Computed values

Zr3ScFe2Pd2 (space group #107)
functional: PET-OMat-S (machine-learned potential)
remark: doubtful: it relaxed to a cell whose proportions differ from the given one's by over 8%
E_form: -0.45 eV/atom

CuMgAs (space group #186)
functional: PBEsol
E_form: -0.28 eV/atom

Sc2Se3 (space group #12)
functional: LDA
E_form: -1.74 eV/atom

Ba2ScTaO6 (space group #123)
functional: r2SCAN+D3(BJ)-ATM
E_form: -3.52 eV/atom

MgZn5S3Te3 (space group #156)
functional: LDA
remark: doubtful: it includes the strain energy of another functional's geometry
E_form: -0.61 eV/atom

KRb2Cu3P2 (space group R-3m)
functional: HSE06
E_form: -0.37 eV/atom

BeHg3Te4 (space group #121)
functional: PBEsol
E_form: -0.18 eV/atom

NaTlTe2 (space group P-6m2)
functional: PBEsol
E_form: -0.40 eV/atom

PtAu (space group #194)
functional: RPA@r2SCAN
E_form: 0.03 eV/atom

Ta2PtAl3 (space group P63/mmc)
functional: r2SCAN
E_form: -0.70 eV/atom

MgZn3Se4 (space group #160)
functional: PBEsol
E_form: -0.79 eV/atom

MgZr2Al (space group P4/mmm)
functional: SevenNet-l3i5 (machine-learned potential)
E_form: -0.22 eV/atom

Ti2AuC (space group #160)
functional: r2SCAN
E_form: -0.74 eV/atom

YCr2SiP (space group #107)
functional: r2SCAN
remark: not the ground state
E_form: -0.65 eV/atom

Ca2Rh3Al (space group #166)
functional: PBEsol
E_form: -0.58 eV/atom

K2CaTiS4 (space group #10)
functional: vdW-DF2
E_form: -1.85 eV/atom

Ag2Br3Cl (space group #6)
functional: r2SCAN+D3(BJ)
E_form: -0.49 eV/atom

TiRhCuAl (space group #216)
functional: RPA@r2SCAN
E_form: -0.62 eV/atom

TiZrInGa (space group #99)
functional: optB88-vdW
remark: doubtful: it includes the strain energy of another functional's geometry
E_form: -0.33 eV/atom

Sn5SSe3Te (space group R3m)
functional: PET-OMat-S (machine-learned potential)
E_form: -0.40 eV/atom

Mo2RhNi (space group Pmmm)
functional: PBEsol
E_form: -0.10 eV/atom

TiFeIrZn (space group #216)
functional: r2SCAN+rVV10
remark: doubtful
E_form: -0.39 eV/atom

Cd2Sn2SSe3 (space group #156)
functional: rMS-RPBEl
E_form: -0.33 eV/atom

Zr2S3Se (space group #156)
functional: r2SCAN+D3(BJ)
E_form: -1.59 eV/atom

rhombohedral LaAlO3
functional: LDA
remark: doubtful: it includes the strain energy of another functional's geometry
E_form: -3.73 eV/atom
experimental value: formation enthalpy = -3588 kJ/mol for La2Al2O6, or -3.7185 eV/atom (298 K)

MgRhZnGa (space group #216)
functional: LDA
E_form: -0.32 eV/atom

W2Nb2CN3 (space group #38)
functional: MACE-MPA-0 (machine-learned potential)
E_form: -0.52 eV/atom

BaBeSiO4 (space group #8)
functional: PBEsol
E_form: -3.00 eV/atom

TaNb3C2P2 (space group #156)
functional: PET-OMat-S (machine-learned potential)
E_form: -0.77 eV/atom

RbIrS2 (space group #166)
functional: r2SCAN
E_form: -0.86 eV/atom

Ga4CO4 (space group I-4)
functional: LDA
E_form: -1.56 eV/atom

GaAlSe3 (space group Cmc21)
functional: rVV10
E_form: -0.67 eV/atom